Relaxed structures from a DFT study of these cases:
- a 2-atom Pd cluster on hydroxylated monoclinic HfO2(-111), with 2.3 terminal OH and 2.3 bridging OH per nm²
- a single Pd adatom on hydroxylated monoclinic HfO2(-111), with 2.3 terminal OH and 2.3 bridging OH per nm²
- a 3-atom Pd cluster on hydroxylated monoclinic HfO2(-111), with 2.3 terminal OH and 2.3 bridging OH per nm²
- a 4-atom Pd cluster on hydroxylated monoclinic HfO2(-111), with 2.3 terminal OH and 2.3 bridging OH per nm²
- a 5-atom Pd cluster on hydroxylated monoclinic HfO2(-111), with 2.3 terminal OH and 2.3 bridging OH per nm²
- a 6-atom Pd cluster on hydroxylated monoclinic HfO2(-111), with 2.3 terminal OH and 2.3 bridging OH per nm²

They can include metastable forms and reference structures, such as a clean host or a free molecule. Learned potentials proposed many of the starting structures, and made any amorphous part.

A slab (H12Hf36O78Pd), relaxed in r2SCAN+rVV10 with the first 45 atoms held:
127
Lattice="11.8704 0 0 -4.9449 11.0328 0 0 0 29.8" pbc="T T F"
H 5.752 0.768 2.002
H 0.146 4.445 2.002
H 6.412 8.123 2.002
O 6.536 0.736 2.554
O 0.931 4.414 2.554
O 7.197 8.091 2.554
H 7.313 2.318 2.788
H 1.708 5.995 2.788
H -3.897 9.673 2.788
O 7.826 3.063 3.194
O 2.221 6.74 3.194
O -3.384 10.418 3.194
O 10.59 0.437 3.717
O 4.985 4.115 3.717
O -0.62 7.792 3.717
O 4.18 0.523 3.891
O -1.425 4.201 3.891
O 4.84 7.878 3.891
O 1.743 1.993 4.308
Hf 9.5 2.306 4.263
O 8.008 5.67 4.308
Hf 3.895 5.984 4.263
O 2.403 9.348 4.308
Hf -1.71 9.662 4.263
Hf 6.26 0.164 4.484
O 8.253 0.694 4.527
Hf 3.756 2.563 4.467
Hf 0.655 3.842 4.484
O 2.648 4.372 4.527
Hf -1.849 6.241 4.467
Hf 6.92 7.519 4.484
O -2.957 8.05 4.527
Hf 4.416 9.918 4.467
Hf 0.508 0.409 4.787
Hf 6.773 4.087 4.787
Hf 1.168 7.764 4.787
O 5.818 2.115 5.187
O 0.212 5.793 5.187
O 6.478 9.47 5.187
O -0.556 2.245 5.378
O 5.71 5.923 5.378
O 0.105 9.6 5.378
O 8.502 3.201 5.728
O 2.897 6.879 5.728
O -2.708 10.556 5.728
O 3.708 2.776 6.434
O -1.902 6.454 6.432
O 4.354 10.131 6.436
O 6.62 0.156 6.799
O 1.012 3.823 6.793
O 7.271 7.511 6.78
O 0.201 0.299 6.941
O 6.465 3.973 6.946
O 0.87 7.658 6.942
Hf 5.497 1.978 7.297
Hf -0.115 5.655 7.297
Hf 6.147 9.334 7.288
Hf 6 5.958 7.547
Hf 0.392 9.638 7.548
O 4.224 0.41 7.591
Hf -0.276 2.277 7.564
O -1.378 4.09 7.594
O 4.879 7.766 7.606
O 9.617 1.682 7.681
Hf 8.513 3.508 7.75
O 4.025 5.347 7.706
O -1.576 9.04 7.692
Hf -2.699 10.853 7.749
Hf 2.908 7.167 7.752
Hf 8.356 0.128 8.008
Hf 2.75 3.784 7.988
Hf -2.85 7.478 7.978
O 8.031 5.489 8.334
O 1.77 1.793 8.35
O 2.429 9.147 8.362
O 7.237 1.965 8.538
O 1.627 5.628 8.51
O -3.977 9.311 8.5
O -1.057 6.678 8.848
O 5.193 10.345 8.843
O 4.517 2.924 8.865
O -0.285 2.508 9.595
O 6.002 6.255 9.574
O 0.406 9.959 9.586
O 8.872 3.584 9.877
O 3.198 7.203 9.926
O -2.391 10.878 9.915
O 2.414 3.661 10.089
O -3.166 7.351 10.071
O 3.06 11.025 10.122
Hf 1.457 1.674 10.502
Hf 7.74 5.386 10.507
Hf 2.149 9.041 10.498
Hf 7.652 2.018 10.819
Hf 4.486 3.213 10.815
O 6.463 3.808 10.806
O -0.041 5.082 10.776
Hf 1.973 5.6 10.801
Hf -1.1 6.924 10.815
O 6.266 8.731 10.754
Hf -3.614 9.283 10.805
Hf 5.161 10.545 10.8
O 0.255 0.076 11.007
O 5.666 1.419 10.973
Hf 5.006 7.142 11.041
O 0.901 7.463 10.975
Hf -0.598 10.846 11.049
Hf -1.263 3.465 11.108
O 9.691 1.484 11.321
O 4.053 5.239 11.402
O -1.533 8.952 11.416
O 3.258 1.651 11.56
O 3.918 9.012 11.586
O -2.365 5.49 11.689
O 0.446 2.696 12.107
O 6.667 6.38 12.116
O 1.056 9.996 12.141
H 0.953 3.441 12.519
H 7.193 7.13 12.509
O 1.702 5.033 12.735
O 7.982 8.659 12.726
H 1.556 10.637 12.66
Pd 8.597 3.921 12.797
O 7.603 2.05 12.959
H 8.321 1.526 13.331
H 2.497 5 13.274
H -3.095 8.609 13.265

A slab (H12Hf36O78Pd), relaxed in PBEsol with the first 45 atoms held:
127
Lattice="11.8704 0 0 -4.9449 11.0328 0 0 0 29.8" pbc="T T F"
H 5.752 0.768 2.002
H 0.146 4.445 2.002
H 6.412 8.123 2.002
O 6.536 0.736 2.554
O 0.931 4.414 2.554
O 7.197 8.091 2.554
H 7.313 2.318 2.788
H 1.708 5.995 2.788
H -3.897 9.673 2.788
O 7.826 3.063 3.194
O 2.221 6.74 3.194
O -3.384 10.418 3.194
O 10.59 0.437 3.717
O 4.985 4.115 3.717
O -0.62 7.792 3.717
O 4.18 0.523 3.891
O -1.425 4.201 3.891
O 4.84 7.878 3.891
O 1.743 1.993 4.308
Hf 9.5 2.306 4.263
O 8.008 5.67 4.308
Hf 3.895 5.984 4.263
O 2.403 9.348 4.308
Hf -1.71 9.662 4.263
Hf 6.26 0.164 4.484
O 8.253 0.694 4.527
Hf 3.756 2.563 4.467
Hf 0.655 3.842 4.484
O 2.648 4.372 4.527
Hf -1.849 6.241 4.467
Hf 6.92 7.519 4.484
O -2.957 8.05 4.527
Hf 4.416 9.918 4.467
Hf 0.508 0.409 4.787
Hf 6.773 4.087 4.787
Hf 1.168 7.764 4.787
O 5.818 2.115 5.187
O 0.212 5.793 5.187
O 6.478 9.47 5.187
O -0.556 2.245 5.378
O 5.71 5.923 5.378
O 0.105 9.6 5.378
O 8.502 3.201 5.728
O 2.897 6.879 5.728
O -2.708 10.556 5.728
O 3.711 2.781 6.433
O -1.899 6.458 6.431
O 4.355 10.137 6.436
O 6.621 0.159 6.799
O 1.012 3.826 6.793
O 7.27 7.515 6.78
O 0.205 0.299 6.938
O 6.466 3.975 6.943
O 0.873 7.66 6.939
Hf 5.498 1.974 7.29
Hf -0.117 5.651 7.291
Hf 6.144 9.332 7.281
Hf 6.004 5.963 7.545
Hf 0.395 9.642 7.546
O 4.221 0.41 7.578
Hf -0.274 2.28 7.561
O -1.381 4.09 7.583
O 4.874 7.766 7.592
O 9.618 1.685 7.686
O 4.027 5.35 7.715
O -1.574 9.043 7.701
Hf -2.703 10.853 7.75
Hf 8.507 3.509 7.752
Hf 2.904 7.167 7.752
Hf 8.357 0.136 8.014
Hf 2.752 3.787 7.988
Hf -2.849 7.482 7.98
O 8.025 5.493 8.334
O 1.766 1.794 8.35
O 2.424 9.149 8.365
O 7.236 1.966 8.538
O 1.625 5.627 8.511
O -3.979 9.31 8.503
O -1.058 6.672 8.845
O 5.191 10.34 8.839
O 4.515 2.914 8.861
O -0.288 2.513 9.59
O 6 6.274 9.569
O 0.409 9.981 9.582
O 8.877 3.589 9.872
O 3.195 7.206 9.926
O -2.392 10.88 9.914
O 8.008 0.001 10.124
O 2.417 3.665 10.08
O -3.159 7.355 10.066
Hf 1.454 1.676 10.502
Hf 7.735 5.394 10.511
Hf 2.149 9.043 10.495
Hf 7.659 2.036 10.825
Hf 4.484 3.213 10.807
O 6.457 3.815 10.788
O -0.043 5.092 10.787
Hf 1.976 5.605 10.787
Hf -1.105 6.924 10.811
O 6.267 8.742 10.766
Hf -3.612 9.289 10.794
Hf 5.156 10.546 10.794
O 0.256 0.077 11.013
O 5.674 1.43 11.012
Hf 5.012 7.144 11.046
O 0.898 7.466 10.976
Hf -0.596 10.851 11.049
Hf -1.253 3.463 11.109
O 9.694 1.484 11.329
O 4.049 5.242 11.405
O -1.536 8.959 11.421
O 3.261 1.654 11.547
O 3.918 9.016 11.579
O -2.37 5.502 11.7
O 0.46 2.716 12.093
O 6.673 6.402 12.105
O 1.052 9.99 12.137
H 0.982 3.506 12.479
H 7.219 7.19 12.479
H 1.557 10.649 12.647
O 1.704 4.958 12.709
O 7.983 8.587 12.701
Pd 8.597 3.938 12.767
O 7.637 2.094 12.975
H 2.527 4.896 13.221
H -3.068 8.507 13.216
H 8.384 1.562 13.306

A slab (H12Hf36O78Pd), relaxed in rev-vdW-DF2 with the first 45 atoms held:
127
Lattice="11.8704 0 0 -4.9449 11.0328 0 0 0 29.8" pbc="T T F"
H 5.752 0.768 2.002
H 0.146 4.445 2.002
H 6.412 8.123 2.002
O 6.536 0.736 2.554
O 0.931 4.414 2.554
O 7.197 8.091 2.554
H 7.313 2.318 2.788
H 1.708 5.995 2.788
H -3.897 9.673 2.788
O 7.826 3.063 3.194
O 2.221 6.74 3.194
O -3.384 10.418 3.194
O 10.59 0.437 3.717
O 4.985 4.115 3.717
O -0.62 7.792 3.717
O 4.18 0.523 3.891
O -1.425 4.201 3.891
O 4.84 7.878 3.891
O 1.743 1.993 4.308
Hf 9.5 2.306 4.263
O 8.008 5.67 4.308
Hf 3.895 5.984 4.263
O 2.403 9.348 4.308
Hf -1.71 9.662 4.263
Hf 6.26 0.164 4.484
O 8.253 0.694 4.527
Hf 3.756 2.563 4.467
Hf 0.655 3.842 4.484
O 2.648 4.372 4.527
Hf -1.849 6.241 4.467
Hf 6.92 7.519 4.484
O -2.957 8.05 4.527
Hf 4.416 9.918 4.467
Hf 0.508 0.409 4.787
Hf 6.773 4.087 4.787
Hf 1.168 7.764 4.787
O 5.818 2.115 5.187
O 0.212 5.793 5.187
O 6.478 9.47 5.187
O -0.556 2.245 5.378
O 5.71 5.923 5.378
O 0.105 9.6 5.378
O 8.502 3.201 5.728
O 2.897 6.879 5.728
O -2.708 10.556 5.728
O 3.704 2.777 6.449
O -1.906 6.454 6.447
O 4.35 10.131 6.451
O 6.624 0.156 6.814
O 1.015 3.823 6.809
O 7.275 7.511 6.796
O 0.202 0.296 6.957
O 6.465 3.97 6.962
O 0.87 7.655 6.957
Hf 5.497 1.977 7.312
Hf -0.116 5.654 7.313
Hf 6.147 9.333 7.303
O 4.221 0.408 7.612
Hf -0.274 2.277 7.591
O -1.382 4.088 7.616
Hf 6.003 5.958 7.572
O 4.876 7.763 7.626
Hf 0.395 9.637 7.573
O 9.616 1.677 7.699
O 4.025 5.342 7.725
O -1.577 9.034 7.71
Hf 8.507 3.501 7.771
Hf 2.902 7.16 7.771
Hf -2.705 10.846 7.769
Hf 8.355 0.122 8.042
Hf 2.749 3.778 8.022
Hf -2.851 7.472 8.013
O 1.768 1.788 8.385
O 8.03 5.486 8.369
O 2.427 9.143 8.396
O 1.622 5.621 8.547
O -3.982 9.304 8.538
O 7.232 1.958 8.575
O 4.517 2.912 8.904
O -1.053 6.672 8.886
O 5.197 10.336 8.88
O -0.293 2.501 9.636
O 5.994 6.248 9.614
O 0.398 9.953 9.627
O 8.874 3.578 9.918
O 3.199 7.195 9.965
O -2.39 10.87 9.954
O 2.411 3.653 10.136
O -3.165 7.344 10.119
O 3.059 11.018 10.17
Hf 2.148 9.033 10.547
Hf 1.454 1.664 10.551
Hf 7.739 5.377 10.558
O -0.04 5.071 10.828
O 6.267 8.719 10.806
Hf 5.157 10.532 10.85
Hf 7.654 2.013 10.882
Hf 4.481 3.199 10.866
O 6.458 3.801 10.855
Hf 1.974 5.593 10.862
Hf -1.102 6.912 10.866
Hf -3.613 9.276 10.867
O 5.667 1.408 11.035
O 0.9 7.457 11.039
O 0.253 0.068 11.072
Hf 5.003 7.128 11.104
Hf -0.6 10.833 11.112
Hf -1.265 3.452 11.172
O 9.692 1.473 11.39
O 4.05 5.228 11.475
O -1.535 8.942 11.49
O 3.253 1.638 11.63
O 3.915 8.999 11.655
O -2.366 5.479 11.76
O 0.449 2.686 12.172
O 6.669 6.371 12.181
O 1.057 9.981 12.21
H 0.961 3.445 12.588
H 7.2 7.132 12.582
H 1.561 10.628 12.736
O 1.694 5.019 12.807
O 7.973 8.642 12.799
Pd 8.588 3.911 12.876
O 7.599 2.032 13.037
H -3.099 8.593 13.349
H 8.323 1.502 13.414
H 2.493 4.985 13.358

A slab (H12Hf36O78Pd2), relaxed in r2SCAN+rVV10 with the first 45 atoms held:
128
Lattice="11.8704 0 0 -4.9449 11.0328 0 0 0 29.8" pbc="T T F"
H 5.752 0.768 2.002
H 0.146 4.445 2.002
H 6.412 8.123 2.002
O 6.536 0.736 2.554
O 0.931 4.414 2.554
O 7.197 8.091 2.554
H 7.313 2.318 2.788
H 1.708 5.995 2.788
H -3.897 9.673 2.788
O 7.826 3.063 3.194
O 2.221 6.74 3.194
O -3.384 10.418 3.194
O 10.59 0.437 3.717
O 4.985 4.115 3.717
O -0.62 7.792 3.717
O 4.18 0.523 3.891
O -1.425 4.201 3.891
O 4.84 7.878 3.891
O 1.743 1.993 4.308
Hf 9.5 2.306 4.263
O 8.008 5.67 4.308
Hf 3.895 5.984 4.263
O 2.403 9.348 4.308
Hf -1.71 9.662 4.263
Hf 6.26 0.164 4.484
O 8.253 0.694 4.527
Hf 3.756 2.563 4.467
Hf 0.655 3.842 4.484
O 2.648 4.372 4.527
Hf -1.849 6.241 4.467
Hf 6.92 7.519 4.484
O -2.957 8.05 4.527
Hf 4.416 9.918 4.467
Hf 0.508 0.409 4.787
Hf 6.773 4.087 4.787
Hf 1.168 7.764 4.787
O 5.818 2.115 5.187
O 0.212 5.793 5.187
O 6.478 9.47 5.187
O -0.556 2.245 5.378
O 5.71 5.923 5.378
O 0.105 9.6 5.378
O 8.502 3.201 5.728
O 2.897 6.879 5.728
O -2.708 10.556 5.728
O 3.694 2.773 6.437
O -1.892 6.455 6.434
O 4.358 10.12 6.433
O 6.607 0.154 6.779
O 1.013 3.837 6.798
O 7.271 7.505 6.802
O 0.212 0.303 6.941
O 6.465 3.973 6.943
O 0.861 7.648 6.946
Hf 5.491 1.982 7.289
Hf -0.105 5.659 7.3
Hf 6.14 9.339 7.315
Hf -0.272 2.282 7.545
Hf 0.392 9.635 7.545
O 4.226 0.41 7.615
O -1.378 4.09 7.598
Hf 5.987 5.953 7.57
O 4.886 7.764 7.613
O 9.629 1.689 7.674
Hf 8.514 3.493 7.744
O 4.006 5.36 7.678
O -1.58 9.024 7.691
Hf -2.69 10.851 7.743
Hf 2.91 7.184 7.754
Hf 8.365 0.119 7.983
Hf 2.75 3.803 8.007
Hf -2.852 7.455 7.98
O 8.047 5.469 8.333
O 2.41 9.166 8.343
O 1.768 1.796 8.357
O 7.234 1.952 8.503
O 1.633 5.644 8.545
O -3.958 9.313 8.504
O 4.528 2.988 8.843
O 5.2 10.382 8.841
O -1.086 6.607 8.873
O -0.256 2.605 9.582
O 5.976 6.122 9.599
O 0.362 9.898 9.586
O 8.815 3.516 9.91
O 3.249 7.269 9.903
O -2.415 10.878 9.916
O 2.394 3.666 10.123
O -3.198 7.324 10.086
O 3.086 11.019 10.072
Hf 1.482 1.69 10.489
Hf 7.725 5.326 10.476
Hf 2.103 9.06 10.507
O 6.208 8.715 10.572
O 5.588 1.357 10.749
Hf -3.668 9.281 10.736
Hf 7.582 1.914 10.805
Hf 4.496 3.186 10.8
Hf 2.04 5.691 10.831
Hf -1.134 6.887 10.825
Hf 5.159 10.62 10.846
O 0.239 0.105 10.942
O 0.844 7.48 10.855
Hf -1.264 3.489 11.046
O 6.516 3.728 11.004
O 0.051 5.092 10.961
Hf 5.011 7.133 11.12
Hf -0.625 10.813 11.051
O 4.078 5.155 11.321
O 9.666 1.602 11.418
O -1.644 8.917 11.442
O 3.248 1.648 11.588
O -2.349 5.321 11.558
O 3.835 9.207 11.708
O 0.389 2.635 12.137
O 6.732 6.303 12.091
O 1.027 10.047 12.125
H 1.56 10.792 12.518
H 7.216 7.003 12.567
O 7.316 1.277 12.723
H 0.89 3.266 12.666
O 7.738 8.855 12.766
Pd 3.023 7.59 12.863
O 2.002 5.705 12.963
Pd 5.559 9.034 13.131
H 8.113 1.212 13.257
H 2.723 5.175 13.322
H -3.436 8.948 13.423

A slab (H12Hf36O78Pd2), relaxed in r2SCAN+rVV10 with the first 45 atoms held:
128
Lattice="11.8704 0 0 -4.9449 11.0328 0 0 0 29.8" pbc="T T F"
H 5.752 0.768 2.002
H 0.146 4.445 2.002
H 6.412 8.123 2.002
O 6.536 0.736 2.554
O 0.931 4.414 2.554
O 7.197 8.091 2.554
H 7.313 2.318 2.788
H 1.708 5.995 2.788
H -3.897 9.673 2.788
O 7.826 3.063 3.194
O 2.221 6.74 3.194
O -3.384 10.418 3.194
O 10.59 0.437 3.717
O 4.985 4.115 3.717
O -0.62 7.792 3.717
O 4.18 0.523 3.891
O -1.425 4.201 3.891
O 4.84 7.878 3.891
O 1.743 1.993 4.308
Hf 9.5 2.306 4.263
O 8.008 5.67 4.308
Hf 3.895 5.984 4.263
O 2.403 9.348 4.308
Hf -1.71 9.662 4.263
Hf 6.26 0.164 4.484
O 8.253 0.694 4.527
Hf 3.756 2.563 4.467
Hf 0.655 3.842 4.484
O 2.648 4.372 4.527
Hf -1.849 6.241 4.467
Hf 6.92 7.519 4.484
O -2.957 8.05 4.527
Hf 4.416 9.918 4.467
Hf 0.508 0.409 4.787
Hf 6.773 4.087 4.787
Hf 1.168 7.764 4.787
O 5.818 2.115 5.187
O 0.212 5.793 5.187
O 6.478 9.47 5.187
O -0.556 2.245 5.378
O 5.71 5.923 5.378
O 0.105 9.6 5.378
O 8.502 3.201 5.728
O 2.897 6.879 5.728
O -2.708 10.556 5.728
O 3.704 2.773 6.433
O -1.909 6.455 6.435
O 4.37 10.131 6.434
O 6.612 0.148 6.797
O 1.004 3.834 6.778
O 7.278 7.513 6.797
O 0.201 0.294 6.945
O 6.473 3.976 6.942
O 0.862 7.654 6.946
Hf 5.49 1.98 7.301
Hf -0.116 5.66 7.288
Hf 6.157 9.336 7.296
Hf -0.271 2.282 7.538
Hf 5.996 5.959 7.547
O 4.229 0.412 7.611
O -1.386 4.089 7.602
O 4.889 7.766 7.602
Hf 0.385 9.634 7.585
O 9.625 1.672 7.696
Hf 8.513 3.489 7.75
O 4.026 5.361 7.681
Hf 2.908 7.173 7.748
O -1.593 9.038 7.693
Hf -2.691 10.859 7.751
Hf 8.354 0.103 7.988
Hf 2.756 3.8 7.976
Hf -2.855 7.474 8.004
O 1.763 1.814 8.324
O 2.442 9.147 8.343
O 8.03 5.468 8.354
O 7.232 1.949 8.514
O 1.63 5.631 8.499
O -3.97 9.318 8.538
O -1.075 6.664 8.842
O 4.542 2.998 8.856
O 5.186 10.297 8.863
O -0.274 2.572 9.565
O 6.004 6.262 9.585
O 0.395 9.859 9.615
O 8.795 3.529 9.921
O 3.205 7.197 9.916
O -2.367 10.947 9.895
O 2.434 3.67 10.07
O -3.219 7.327 10.112
O 3.079 11.013 10.09
Hf 1.464 1.717 10.477
Hf 7.745 5.361 10.497
Hf 2.121 9.021 10.497
O -0.003 5.046 10.746
O 5.559 1.412 10.791
Hf 7.568 1.927 10.792
Hf 4.493 3.239 10.826
Hf 1.982 5.604 10.809
Hf -1.111 6.862 10.798
Hf -3.571 9.354 10.799
Hf 5.144 10.567 10.815
O 0.2 0.134 10.861
O 6.317 8.767 10.927
Hf -1.27 3.462 11.041
O 6.5 3.783 10.986
Hf 5.003 7.164 11.046
O 0.909 7.428 11.018
Hf -0.629 10.841 11.141
O -1.548 8.831 11.276
O 9.651 1.568 11.399
O 4.063 5.269 11.419
O -2.349 5.326 11.586
O 3.933 8.999 11.555
O 3.203 1.788 11.687
O 0.394 2.698 12.111
O 6.66 6.33 12.14
O 1.221 10.049 12.142
H 0.921 3.442 12.507
H 1.738 10.844 12.461
O 7.326 1.341 12.732
O 1.71 4.983 12.73
H 7.16 6.971 12.659
Pd 2.104 0.25 12.833
O -3.674 9.335 12.95
H 8.134 1.307 13.251
H 2.502 4.936 13.273
H -2.895 8.896 13.321
Pd -0.494 10.396 13.609

A slab (H12Hf36O78Pd2), relaxed in r2SCAN+rVV10 with the first 45 atoms held:
128
Lattice="11.8704 0 0 -4.9449 11.0328 0 0 0 29.8" pbc="T T F"
H 5.752 0.768 2.002
H 0.146 4.445 2.002
H 6.412 8.123 2.002
O 6.536 0.736 2.554
O 0.931 4.414 2.554
O 7.197 8.091 2.554
H 7.313 2.318 2.788
H 1.708 5.995 2.788
H -3.897 9.673 2.788
O 7.826 3.063 3.194
O 2.221 6.74 3.194
O -3.384 10.418 3.194
O 10.59 0.437 3.717
O 4.985 4.115 3.717
O -0.62 7.792 3.717
O 4.18 0.523 3.891
O -1.425 4.201 3.891
O 4.84 7.878 3.891
O 1.743 1.993 4.308
Hf 9.5 2.306 4.263
O 8.008 5.67 4.308
Hf 3.895 5.984 4.263
O 2.403 9.348 4.308
Hf -1.71 9.662 4.263
Hf 6.26 0.164 4.484
O 8.253 0.694 4.527
Hf 3.756 2.563 4.467
Hf 0.655 3.842 4.484
O 2.648 4.372 4.527
Hf -1.849 6.241 4.467
Hf 6.92 7.519 4.484
O -2.957 8.05 4.527
Hf 4.416 9.918 4.467
Hf 0.508 0.409 4.787
Hf 6.773 4.087 4.787
Hf 1.168 7.764 4.787
O 5.818 2.115 5.187
O 0.212 5.793 5.187
O 6.478 9.47 5.187
O -0.556 2.245 5.378
O 5.71 5.923 5.378
O 0.105 9.6 5.378
O 8.502 3.201 5.728
O 2.897 6.879 5.728
O -2.708 10.556 5.728
O 3.707 2.786 6.424
O -1.9 6.449 6.429
O 4.361 10.138 6.438
O 6.621 0.146 6.794
O 1.007 3.825 6.792
O 7.272 7.515 6.777
O 0.2 0.3 6.943
O 6.464 3.974 6.947
O 0.873 7.662 6.937
Hf 5.491 1.975 7.292
Hf -0.112 5.656 7.294
Hf 6.15 9.337 7.293
Hf 0.391 9.638 7.545
O 4.221 0.404 7.569
Hf -0.272 2.279 7.576
O -1.377 4.092 7.613
Hf 6.004 5.96 7.551
O 4.878 7.768 7.58
O 9.624 1.682 7.693
Hf 8.515 3.503 7.75
O 4.04 5.349 7.735
Hf 2.913 7.172 7.749
O -1.581 9.045 7.686
Hf -2.702 10.857 7.75
Hf 8.362 0.121 7.999
Hf 2.749 3.784 7.981
Hf -2.85 7.489 7.966
O 1.772 1.797 8.345
O 8.046 5.488 8.317
O 2.433 9.148 8.367
O 7.248 1.951 8.507
O 1.636 5.638 8.501
O -3.986 9.316 8.509
O 4.462 2.87 8.839
O -1.045 6.7 8.828
O 5.196 10.332 8.869
O -0.276 2.493 9.608
O 6.046 6.36 9.573
O 0.403 9.965 9.581
O 8.874 3.586 9.93
O 3.225 7.213 9.93
O -2.398 10.876 9.913
O 8.009 0.015 10.114
O 2.426 3.672 10.089
O -3.163 7.368 10.05
O 6.422 3.822 10.446
Hf 1.463 1.673 10.505
Hf 7.764 5.391 10.47
Hf 2.152 9.061 10.502
O -0.006 5.094 10.747
Hf 7.615 2.017 10.768
Hf 4.483 3.225 10.788
Hf 1.984 5.609 10.801
Hf -1.074 6.955 10.785
O 6.268 8.744 10.847
Hf -3.616 9.275 10.822
Hf 5.159 10.579 10.827
O 5.65 1.438 10.929
O 0.257 0.078 11.034
Hf 4.999 7.152 11.044
O 0.93 7.479 10.982
Hf -0.604 10.858 11.046
Hf -1.25 3.495 11.127
O 9.646 1.532 11.384
O 4.086 5.249 11.399
O -1.527 8.966 11.422
O 3.261 1.649 11.558
O -2.322 5.521 11.585
O 3.914 9.037 11.586
O 0.482 2.697 12.104
O 1.067 10.037 12.131
O 6.674 6.272 12.187
H 0.983 3.439 12.523
H 7.223 7.022 12.57
H 1.565 10.693 12.638
O 1.727 5.054 12.738
O 8.026 8.533 12.722
O 7.415 2.019 12.883
Pd 7.102 4.121 12.865
H -3.032 8.483 13.234
H 8.291 1.918 13.279
H 2.523 5.017 13.275
Pd 9.721 4.295 13.411

A slab (H12Hf36O78Pd2), relaxed in r2SCAN+rVV10 with the first 45 atoms held:
128
Lattice="11.8704 0 0 -4.9449 11.0328 0 0 0 29.8" pbc="T T F"
H 5.752 0.768 2.002
H 0.146 4.445 2.002
H 6.412 8.123 2.002
O 6.536 0.736 2.554
O 0.931 4.414 2.554
O 7.197 8.091 2.554
H 7.313 2.318 2.788
H 1.708 5.995 2.788
H -3.897 9.673 2.788
O 7.826 3.063 3.194
O 2.221 6.74 3.194
O -3.384 10.418 3.194
O 10.59 0.437 3.717
O 4.985 4.115 3.717
O -0.62 7.792 3.717
O 4.18 0.523 3.891
O -1.425 4.201 3.891
O 4.84 7.878 3.891
O 1.743 1.993 4.308
Hf 9.5 2.306 4.263
O 8.008 5.67 4.308
Hf 3.895 5.984 4.263
O 2.403 9.348 4.308
Hf -1.71 9.662 4.263
Hf 6.26 0.164 4.484
O 8.253 0.694 4.527
Hf 3.756 2.563 4.467
Hf 0.655 3.842 4.484
O 2.648 4.372 4.527
Hf -1.849 6.241 4.467
Hf 6.92 7.519 4.484
O -2.957 8.05 4.527
Hf 4.416 9.918 4.467
Hf 0.508 0.409 4.787
Hf 6.773 4.087 4.787
Hf 1.168 7.764 4.787
O 5.818 2.115 5.187
O 0.212 5.793 5.187
O 6.478 9.47 5.187
O -0.556 2.245 5.378
O 5.71 5.923 5.378
O 0.105 9.6 5.378
O 8.502 3.201 5.728
O 2.897 6.879 5.728
O -2.708 10.556 5.728
O 3.703 2.774 6.43
O -1.91 6.451 6.434
O 4.365 10.133 6.434
O 6.617 0.145 6.793
O 1.008 3.833 6.779
O 7.28 7.518 6.799
O 0.2 0.294 6.947
O 6.472 3.98 6.94
O 0.862 7.658 6.942
Hf 5.494 1.976 7.293
Hf -0.115 5.657 7.288
Hf 6.153 9.336 7.3
Hf -0.265 2.281 7.545
Hf 5.998 5.961 7.543
O 4.228 0.414 7.595
O -1.385 4.09 7.601
O 4.882 7.767 7.587
Hf 0.386 9.635 7.569
O 9.632 1.673 7.703
O 4.027 5.365 7.687
O -1.592 9.039 7.679
Hf 8.512 3.493 7.752
Hf 2.905 7.18 7.751
Hf -2.695 10.863 7.752
Hf 8.357 0.11 7.99
Hf 2.756 3.803 7.976
Hf -2.85 7.481 7.999
O 1.77 1.811 8.332
O 8.036 5.471 8.356
O 2.426 9.152 8.358
O 7.235 1.951 8.507
O 1.629 5.635 8.5
O -3.97 9.32 8.547
O 4.556 3.009 8.839
O -1.059 6.675 8.843
O 5.171 10.288 8.862
O -0.26 2.597 9.568
O 6.002 6.271 9.574
O 0.37 9.874 9.603
O 8.806 3.529 9.925
O 3.208 7.206 9.918
O -2.339 10.934 9.889
O 2.439 3.676 10.067
O -3.189 7.354 10.098
O 3.078 11.021 10.096
Hf 1.472 1.71 10.496
Hf 7.748 5.375 10.499
Hf 2.117 9.036 10.511
O 0.193 0.136 10.752
O 5.581 1.402 10.77
Hf 7.584 1.927 10.805
Hf 4.52 3.251 10.798
O 0.001 5.069 10.761
Hf 1.993 5.609 10.802
Hf -1.104 6.882 10.8
Hf -3.583 9.357 10.802
Hf 5.14 10.572 10.822
O 6.305 8.775 10.902
Hf -1.261 3.478 11.034
O 6.514 3.788 10.975
Hf 5.011 7.162 11.046
O 0.914 7.44 11.017
Hf -0.612 10.827 11.114
O 9.669 1.571 11.413
O 4.073 5.269 11.406
O -1.528 8.873 11.363
O 3.275 1.787 11.638
O -2.345 5.348 11.576
O 3.917 9.007 11.576
O 0.4 2.709 12.115
O 6.664 6.333 12.112
O 1.101 10.06 12.115
H 0.927 3.461 12.504
H 1.61 10.806 12.522
H 7.21 7.02 12.552
O 7.313 1.363 12.74
O 1.723 4.972 12.723
O -3.738 8.513 12.813
Pd 2.272 0.422 12.879
H -2.834 8.489 13.155
H 8.112 1.332 13.272
H 2.524 4.918 13.251
Pd 7.193 10.111 13.644
